Computed values

[WC] NiCu6 [C2/m], (001) surface, 7.6 Å film (remark: doubtful: it includes the strain energy of another functional's geometry): surface energy = 1.95 J/m²
[MACE-MPA-0 (machine-learned potential)] rutile-type silica, (110) facet, 12.0 Å thin film: surface energy = 0.96 J/m²; vs measured: SiO2 (phase not stated): mean surface energy 0.287 J/m²
[LDA] AgHF2 (silver bifluoride) [No. 166], (10-10) facet, 8.9 Å thin film (remark: doubtful: it includes the strain energy of another functional's geometry): surface energy = 0.33 J/m²
[r²SCAN] InSe (indium monoselenide) [No. 58], (010) facet, 22.1 Å thin film (remark: doubtful: it includes the strain energy of another functional's geometry): surface energy = 0.68 J/m²
[PET-OMat-S (machine-learned potential)] NbMo [Cmmm], (010) surface, 11.4 Å film: surface energy = 2.38 J/m²
[PBE] In2GaAs2Sb [No. 156], (11-20) facet, 4.4 Å thin film: surface energy = 0.29 J/m²
[r2SCAN+rVV10] zinc-blende scandium nitride, (110) facet, 10.3 Å thin film: surface energy = 1.89 J/m²
[PBEsol] yttrium silver telluride (YAgTe2) [No. 113], (100) facet, 17.3 Å thin film: surface energy = 0.52 J/m²
[PBE] NbGeSb [No. 129], (100) facet, 3.7 Å thin film (remark: doubtful: it includes the strain energy of another functional's geometry): surface energy = 1.37 J/m²
[SevenNet-0 (machine-learned potential)] rutile germanium dioxide, (100) facet, 4.5 Å thin film: surface energy = 0.73 J/m²
[r²SCAN] palladium nickel gallium arsenide (PdNiGaAs) [No. 31], (010) facet, 11.3 Å thin film: surface energy = 1.34 J/m²
[PET-OMat-S (machine-learned potential)] Al2PAs [No. 160], (11-20) facet, 17.9 Å thin film: surface energy = 0.77 J/m²
[PBE] HfNb2CN2 [Immm], (001) surface, 18.8 Å film (remark: doubtful: it includes the strain energy of another functional's geometry): surface energy = 2.00 J/m²
[PBE] orthorhombic MnCoSi, (100) facet, 5.7 Å thin film: surface energy = 2.15 J/m²
[PBEsol] L12 Pd3Fe, (111) facet, 8.8 Å thin film: surface energy = 1.76 J/m²
[LDA] BaNi2PAs [No. 107], (100) facet, 4.0 Å thin film (remark: doubtful: it includes the strain energy of another functional's geometry): surface energy = 1.08 J/m²
[WC] Li2Mg4CoAu [R-3m], (11-20) surface, 4.5 Å film (remark: doubtful: it includes the strain energy of another functional's geometry): surface energy = 1.03 J/m²
[PET-MAD-S 1.6 (machine-learned potential)] HfZrO4 (HZO) [No. 88], (110) facet, 5.4 Å thin film: surface energy = 1.92 J/m²
[PET-OMAD-S (machine-learned potential)] Si3C2Ge [No. 119], (100) facet, 6.5 Å thin film: surface energy = 1.43 J/m²
[PBEsol] WSiC2 [P3m1], (11-20) surface, 6.2 Å film (remark: doubtful: it includes the strain energy of another functional's geometry): surface energy = 2.21 J/m²
[SevenNet-0 (machine-learned potential)] BaSrF2I2 [P21/m], (010) surface, 9.1 Å film: surface energy = 0.24 J/m²
[PBE+D3] LiCuS [P42/mmc], (101) surface, 12.7 Å film (remark: doubtful: it includes the strain energy of another functional's geometry): surface energy = 0.81 J/m²
[LDA] Ga2AlP3 [Imm2], (010) surface, 11.7 Å film (remark: doubtful: it includes the strain energy of another functional's geometry): surface energy = 0.95 J/m²
[PBE] Fe-Ni compound Fe3Ni2 [No. 69], (010) facet, 3.8 Å thin film: surface energy = 2.24 J/m²
[PBE] In5P3As2 [No. 160], (11-20) facet, 8.6 Å thin film: surface energy = 0.50 J/m²
[RPBE] InCu3O2 [R-3m], (0001) surface, 9.8 Å film (remark: doubtful: it includes the strain energy of another functional's geometry): surface energy = 0.01 J/m²
[revPBE] Ni-Cu-Sn compound Ni2CuSn [No. 40], (100) facet, 8.5 Å thin film (remark: doubtful: it includes the strain energy of another functional's geometry): surface energy = 0.89 J/m²
[MACE-MPA-0 (machine-learned potential)] In5N2P3 [No. 160], (11-20) facet, 5.8 Å thin film: surface energy = 0.55 J/m²
[PET-OMAD-S (machine-learned potential)] MnP-type PdSi [Pnma], (010) surface, 6.9 Å film: surface energy = 1.52 J/m²
[LDA] Mo2P2O [No. 166], (0001) facet, 6.2 Å thin film: surface energy = 1.27 J/m²
[r2SCAN+D3(BJ)] ZnInAlO4 [R3m], (11-20) surface, 8.2 Å film: surface energy = 1.50 J/m²
[PBE+D3(BJ)] CuPN2 [I-42d], (110) surface, 4.6 Å film (remark: doubtful: it includes the strain energy of another functional's geometry): surface energy = 1.92 J/m²